DFT results

Crystal	Space group	System	Method	Remark	Result
Cu1 K1 Mg1 S2	#13	neutral antisite Cu on the Mg sublattice, supercell of 40 atoms	r2SCAN+D3(BJ)	-	calculated widest gap near the Fermi level 2.153 eV; calculated gap between filled and empty levels 0.423 eV
Pt1 Te2 Ti6	#189	(10-10) slab, t_film = 18.7 Å	HISS	-	calculated band gap 0.00 eV
Hf1 S4 V1	#164	neutral antisite Hf on the vanadium sublattice, supercell of 36 atoms	rVV10	doubtful: the cells may differ in a second way, such as a distortion that only some of them made, so their differences needn't come from the stated change	density of states within about 0.4 eV of the Fermi level 0.373 states/eV per atom; net spin moment of the cell 5.011 μB; largest spin moment on one atom 1.157 μB
Al2 As3 In6 P5	#1	neutral In vacancy (site 2 of 6), supercell of 32 atoms	DFT-LDA	-	calculated gap between filled and empty levels 0.000 eV
Ir1 Rh3 Sr2	#166	-	r²SCAN	-	lattice constant a 5.494 Å; lattice constant c 13.11 Å; density 9.827 g/cm³; mean distance to the nearest neighbour 2.851 Å; mean distance from Sr to its 16 nearest neighbours 3.229 Å
PtAg8	I4/mmm	(001) surface, 4.0 Å film	r²SCAN	doubtful	work function 4.57 eV
Pt4 Th3	#148	neutral Pt vacancy (site 3 of 3), 28-atom supercell, Th-rich conditions	DFT-LDA	doubtful: it includes the strain energy of another functional's geometry	formation energy 0.61 eV
Ba1 Ir4 Si4	#87	(001) slab, t_film = 4.1 Å	DFT-LDA	doubtful	density of states within about 0.2 eV of the Fermi level 0.612 states/eV per atom
Fe4 Si2 Zr1	#136	(100) slab, t_film = 6.8 Å	GGA-PBEsol	-	density of states within about 0.2 eV of the Fermi level 0.833 states/eV per atom; spin polarisation near the Fermi level -1.23 %; largest spin moment on one atom 2.182 μB
MgScAu2	P63/mmc	-	HSE	-	density of states within about 0.4 eV of the Fermi level 0.441 states/eV per atom
Cd1 Cu2 Mg2 Pt1 Y3	#38	-	GGA-PBEsol	-	volume 20.7 Å³/atom
Ga3 N1 P1 Sb1	#44	-	r²SCAN	-	calculated band gap 0.00 eV
InAl3B2As6	P1	-	r²SCAN	-	calculated gap between filled and empty levels 0.186 eV
Mo1 Ti1 Zn2 Zr2	#65	-	SevenNet-0 (machine-learned potential)	-	volume 17.7 Å³/atom
Al1 Cu2 Ti1	#194	neutral Cu vacancy, supercell of 32 atoms	rev-vdW-DF2	-	density of states within about 0.4 eV of the Fermi level 0.525 states/eV per atom
layered LiRhO₂	#166	Mg replacing Li, 1 out of 13	r²SCAN	doubtful	net spin moment of the cell 0.952 μB